First-principles data

crystal & space group & case & method & result \\
\hline
IrPt8 & I4/mmm & (001) surface, 3.9 Å film & HSE06 & density of states within about 0.2 eV of the Fermi level 0.946 states/eV per atom \\
Al2Zn4Sc3 & C2/m & - & PBEsol & formation energy -0.4 eV/atom \\
InCdAgS3(010) slab & Cm & 6.1 Å thick film & LDA & calculated band gap 1.2 eV \\
SrCaAuAg & F-43m & (110) surface, 7.9 Å film & r2SCAN & work function 2.7 eV \\